Sb substituting for Si at the coincidence interface of Si-terminated CoSi2(111) with Ta-terminated WC-type TaN(0001), substituting on the most compressed Si site, one solute atom per 0.86 nm², matched at 7:12 surface cells, rotated by 10.9°, TaN strained by -2.2% and -2.2% by r2SCAN (remark: not checked against measurements; an idealized interface, with no sites tried inside the TaN) -> segregation energy from a substitutional site in bulk CoSi2 (negative if bound) 0.63 eV
Ru substituting for Co at the coincidence interface of Si-terminated CoSi2(111) with Ru(0001), most compressed Co site, 0.86 nm² per solute atom, 7:13 surface-cell supercell match, 5.2° in-plane twist, strain of 2% and 2% applied to Ru by r2SCAN (remark: not checked against measurements; an idealized interface, with no sites tried inside the Ru) -> segregation energy from a substitutional site in bulk CoSi2 (negative if bound) -0.33 eV
Cl substituting for Co at the coincidence interface of Si-terminated CoSi2(111) with bcc Ta(110), in place of cobalt at 0.3 Å from the interface, solute coverage of one atom per 1.22 nm², 5 surface cells matched to 8, twisted by 24.7°, tantalum under 0.5% and -1.5% strain by r2SCAN (remark: not checked against measurements; an idealized interface, with no sites tried inside the Ta; the solute relaxes over 1 Å off that site) -> segregation energy from a substitutional site in bulk CoSi2 (negative if bound) 0.36 eV
substitutional Co on the Si sublattice at the Σ9 (221)[11̄0] symmetric tilt boundary of CaF2-type CoSi₂, occupying an Si lattice site 2.4 Å away from the interface plane, one antisite in 1.27 nm² by r2SCAN (remark: not checked against measurements; it has split into two defects; the antisite atom relaxes over 1 Å off that site) -> segregation energy from a substitutional site in bulk CoSi2 (negative if bound) -0.71 eV